Simulation summary

formula, symmetry, method, mean distance from Na to its 4 nearest neighbours [Å], mean distance from Li to its 4 nearest neighbours [Å]
NaLiMg4In2Se8, Pm, r2SCAN meta-GGA, 2.743, 2.591